Calculated properties

HSE06 predicts that LaMn2Ga2 in I4/mmm (remark: not the ground state) has a magnetic moment of 1.72 μB/atom.
GGA-PBEsol predicts that Mg2TiAl in P4/mmm (cell parameters taken from Mg2TiSn) has a resistivity at 300 K of 18.9 μΩ cm.
LDA gives RbRhTe2 in R-3m a calculated band gap of 0.46 eV.
PET-OMat-S (machine-learned potential) gives IrCo4 in I4/m a bulk modulus of 136 GPa.
optB88-vdW predicts that orthorhombic copper monotelluride has a lowest optical phonon at the zone centre (negative if imaginary) of 66.19 cm⁻¹.
GGA-PBEsol predicts that In2AlGaO4 in C2 has a volume of 16.5 Å³/atom.
HSE06 gives V2MoCr in F-43m (under biaxial strain of +3% in the (001) plane) a volume of 13.5 Å³/atom.
r2SCAN+SOC predicts that YCu4Zn2 in I4/mmm (under biaxial strain of +0.75% in the (001) plane) has a volume of 14.6 Å³/atom.